Calculated properties

Crystal, Symmetry, Case, Theory, Remark, Result
"ZrO2(-111) (monoclinic, hydroxylated, bridging OH at 4.5 nm⁻²)", -, "surface Zr atom (bonded to 6 O, and to N of the adsorbate; 1.3 Å below the adsorbate-free surface's top heavy atom) beside intact adsorbed SiMe2(NMe2)2, coverage 0.75 per nm²", r2SCAN on r2SCAN+rVV10 geometries, a bond of the surface opens, "Bader charge of Zr (ground state) 2.65 e; Bader charge of Zr (with the core hole, counting its charge) 2.68 e"
HfZrO4, Pc, "F on O's site next to interstitial H, polar orthorhombic phase, Hf and Zr in alternate (001) planes, charge -2, on the O site with 2 Zr at 2.04 to 2.16 Å and 1 Hf at 2.13 Å", r²SCAN, -, Bader charge of Zr (one atom 1.8 Å from the defect's centre) 2.06 e; Bader charge of O (one atom 2.2 Å from the defect's centre) -1.32 e; Bader charge of O (one atom 2.5 Å from the defect's centre) -1.33 e; Bader charge of Zr (one atom 2.6 Å from the defect's centre) 2.66 e; Bader charge of O (one atom 2.6 Å from the defect's centre) -1.33 e; Bader charge of Hf (one atom 2.7 Å from the defect's centre) 2.67 e